Computed values

| Formula | System | Theory | Remark | Result |
|---|---|---|---|---|
| wurtzite AlN with 12.5% Sr and 12.5% Sn on the cation sublattice | 0 GPa, Al36Sr6Sn6N48 quasirandom supercell, single configuration, one polar domain | GGA-PBEsol | not checked against measurements | elastic constant C11 272 GPa; elastic constant C12 116 GPa; elastic constant C13 96 GPa; elastic constant C33 271 GPa; elastic constant C44 76 GPa |
| polar Pca2₁ Hf0.5Zr0.5O2 containing La on 12.5% of cation sites together with compensating O-site vacancies on 3.12% of O sites | single-domain (001) epitaxial film at 0% in-plane biaxial strain, single Hf14Zr14La4O62 SQS, 1 ∥ long axis, 3 ∥ polarization defined relative to the fluorite phase | r²SCAN | not checked against measurements | elastic constant C11 294 GPa; elastic constant C22 349 GPa; elastic constant C33 367 GPa; elastic constant C23 130 GPa; elastic constant C13 109 GPa; elastic constant C12 120 GPa |
| Si-doped o-HfO2 (Pca2₁) at 6.25% of the cation sites, with the dopants layered in successive adjacent cation planes perpendicular to b | fully relaxed (zero stress), Hf30Si2O64 supercell, single ferroelectric domain, Voigt axes 1 ∥ long lattice vector and 3 ∥ P counted from fluorite | DFT-LDA | not checked against measurements; linear only in small strains | elastic constant C11 358 GPa; elastic constant C22 410 GPa; elastic constant C33 405 GPa; elastic constant C23 147 GPa; elastic constant C13 120 GPa; elastic constant C12 158 GPa |
| w-GaN with mutually compensating cation and nitrogen vacancies (2.08% and 2.08% of the respective sublattices) | no external stress, supercell composition Ga47N47, one polar domain | GGA-PBEsol | the gap is narrow, which makes responses unsure | elastic constant C11 312 GPa; elastic constant C12 117 GPa; elastic constant C13 85 GPa; elastic constant C33 343 GPa; elastic constant C44 82 GPa |
| wurtzite GaN doped with 50% Sc on the cation sites, with the dopants aligned in continuous columns along the c axis | no external stress, supercell composition Ga24Sc24N48, one polar domain | r²SCAN | not checked against measurements | elastic constant C11 266 GPa; elastic constant C12 144 GPa; elastic constant C13 127 GPa; elastic constant C33 182 GPa; elastic constant C44 79 GPa |
| wurtzite GaN with 12.5% Li and 12.5% Nb on the cation sublattice | 0 GPa, Ga36Li6Nb6N48 quasirandom supercell, single configuration, one polar domain | r²SCAN | not checked against measurements; the gap is narrow, which makes responses unsure | elastic constant C11 275 GPa; elastic constant C12 123 GPa; elastic constant C13 85 GPa; elastic constant C33 225 GPa; elastic constant C44 79 GPa |
| wurtzite AlN with Ga on 16.7% of the cation sites and Lu on 16.7% of the cation sites | stress-free, one quasi-random Al32Ga8Lu8N48 cell, single domain | r2SCAN+rVV10 | not checked against measurements | elastic constant C11 325 GPa; elastic constant C12 141 GPa; elastic constant C13 119 GPa; elastic constant C33 296 GPa; elastic constant C44 97 GPa |
| Al- and Ta-codoped o-ZrO2 (Pca2₁), Al at 3.12% and Ta at 3.12% of the cation sublattice | no applied stress, random alloy modelled by one Zr30AlTaO64 SQS, single-domain, axis convention: 1 the longest axis, 3 parallel to P on the fluorite-referenced branch | r2SCAN+rVV10 | not checked against measurements | elastic constant C11 350 GPa; elastic constant C22 381 GPa; elastic constant C33 377 GPa; elastic constant C23 125 GPa; elastic constant C13 101 GPa; elastic constant C12 133 GPa |
| ZnO (wurtzite), Cd content 16.7% of cation sites | 0 GPa, Zn40Cd8O48 quasirandom supercell, single configuration, one polar domain | GGA-PBEsol | not checked against measurements; the gap is narrow, which makes responses unsure | elastic constant C11 187 GPa; elastic constant C12 119 GPa; elastic constant C13 106 GPa; elastic constant C33 193 GPa; elastic constant C44 32 GPa |
| polar orthorhombic (Pca21) Hf0.5Zr0.5O2 with Ga on 6.25% of the cation sites and compensating vacancies on 1.56% of the O sites | (001) film at +2% biaxial strain, one quasi-random Hf15Zr15Ga2O63 cell, single domain, axis 1 the long one and 3 along the polarization as counted from fluorite | r2SCAN+rVV10 | not checked against measurements | elastic constant C11 230 GPa; elastic constant C22 358 GPa; elastic constant C33 361 GPa; elastic constant C23 116 GPa; elastic constant C13 74 GPa; elastic constant C12 69 GPa |
| polar Pca2₁ Hf0.5Zr0.5O2 containing Sr on 3.12% of cation sites together with compensating O-site vacancies on 1.56% of O sites | single-domain (111) epitaxial film at +2% in-plane biaxial strain, single Zr16Hf15SrO63 SQS, 1 ∥ long axis, 3 ∥ polarization defined relative to the fluorite phase | GGA-PBEsol | not checked against measurements | elastic constant C11 291 GPa; elastic constant C22 350 GPa; elastic constant C33 351 GPa; elastic constant C23 111 GPa; elastic constant C13 86 GPa; elastic constant C12 110 GPa |
| wurtzite ZnO with 4.17% Li and 4.17% Sc on the cation sublattice | 0 GPa, Zn44Li2Sc2O48 quasirandom supercell, single configuration, one polar domain | HSE | not checked against measurements | elastic constant C11 202 GPa; elastic constant C12 114 GPa; elastic constant C13 99 GPa; elastic constant C33 198 GPa; elastic constant C44 42 GPa |
| layer-ordered wurtzite GaN with Sc on 33.3% of cation sites, filling one basal plane after the next adjacent one | no external stress, supercell composition Ga32Sc16N48, one polar domain | r2SCAN+rVV10 | not checked against measurements | elastic constant C11 293 GPa; elastic constant C12 124 GPa; elastic constant C13 115 GPa; elastic constant C33 290 GPa; elastic constant C44 58 GPa |
| polar Pca2₁ HfO2 containing Gd on 6.25% of cation sites together with compensating O-site vacancies on 1.56% of O sites | no applied stress, random alloy modelled by one Hf30Gd2O63 SQS, single-domain, axis convention: 1 the longest axis, 3 parallel to P on the fluorite-referenced branch | DFT-LDA | not checked against measurements | elastic constant C11 403 GPa; elastic constant C22 395 GPa; elastic constant C33 385 GPa; elastic constant C23 135 GPa; elastic constant C13 133 GPa; elastic constant C12 165 GPa |
| noncentrosymmetric orthorhombic Pca2₁ polymorph of Hf0.5Zr0.5O2 | single-domain (101) epitaxial film at 0% in-plane biaxial strain, single Hf16Zr16O64 SQS, 1 ∥ long axis, 3 ∥ polarization defined relative to the fluorite phase | r²SCAN | not checked against measurements | elastic constant C11 375 GPa; elastic constant C22 404 GPa; elastic constant C33 395 GPa; elastic constant C23 130 GPa; elastic constant C13 108 GPa; elastic constant C12 143 GPa |
| Al0.67Sc0.33N (wurtzite), Y content 8.33% of cation sites | (0001) film, biaxial strain ε = -1%, one Al28Sc16Y4N48 quasirandom cell, no domain walls | r²SCAN | not checked against measurements | elastic constant C11 282 GPa; elastic constant C12 150 GPa; elastic constant C13 130 GPa; elastic constant C33 218 GPa; elastic constant C44 88 GPa |